DFT results

Formula  System  Theory  Remark  Molecular adsorption energy (negative if bound) [eV]
bare Mo(110)  bis(ethylbenzene)molybdenum adsorbed on a full inhibitor layer of butanal (bound by butanal → C4H7O* + ½ H2; 5.9 per nm²), 1.54 nm² cell  r²SCAN+rVV10  not checked against measurements  -0.67
TiN(100) (clean surface)  H2O adsorbed on a full inhibitor layer of acetic acid (bound by AcOH → C2H3O2* + ½ H2; 5.6 per nm²), 1.78 nm² cell  optB88-vdW//r²SCAN+rVV10  r2SCAN+rVV10 missed its lab check on layers' densities and losses  -0.70
a-SiO₂ slab with 4.1 surface OH per nm²  tris(acetylacetonato)ruthenium adsorbed on a full inhibitor layer of bis(dimethylamino)dimethylsilane (bound by SiMe2(NMe2)2 + H* → SiC4H12N* + C2H7N; 2.1 per nm²), 1.45 nm² cell  r²SCAN+rVV10  not checked against measurements; crowded by its periodic images; one patch of a glass that a learned potential made; the slab has a lower form  -0.90
clean ruthenium (0001) surface  tetrakis(dimethylamido)hafnium adsorbed on a full inhibitor layer of hexafluoroacetylacetone (enol) (bound by Hhfac → C5HO2F6* + ½ H2; 2.5 per nm²), 1.57 nm² cell  r²SCAN+rVV10  not checked against measurements  -0.87
a-Al₂O₃ slab with 7.2 surface OH per nm²  H2 adsorbed on a full inhibitor layer of pyrrole (bound by pyrrole + OH* → C4H4N* + H2O; 2.7 per nm²), 1.11 nm² cell  HSE06-D3(BJ)//r²SCAN+rVV10  r2SCAN+rVV10 missed its lab check on layers' densities and losses; one patch of a glass that a learned potential made; the slab has a lower form  -0.13
clean tungsten (110) surface  Mo(CO)6 adsorbed on a full inhibitor layer of hexanethiol (bound by HexSH → C6H13S* + ½ H2; 6.1 per nm²), less one molecule per cell,, 1.48 nm² cell  rev-vdW-DF2//r²SCAN+rVV10  not checked against measurements; the reference layer relaxed to a lower form  -0.41
H/Si(100)-(2×1) at one H per dimer atom  bis(ethylbenzene)molybdenum adsorbed, 1.18 nm² cell  HSE06-D3(BJ)//r²SCAN+rVV10  not checked against measurements; a structure isn't fully relaxed; an electron probably moves on adsorption; crowded by its periodic images  -0.89
a-HfO₂ slab with 6.7 surface OH per nm²  H2O adsorbed on a full inhibitor layer of methanesulfonic acid (bound by MeSO3H + OH* → CH3SO3* + H2O; 4.2 per nm²), 1.19 nm² cell  r²SCAN+rVV10  this method missed its lab check on layers' densities and losses; one patch of a glass that a learned potential made  -1.01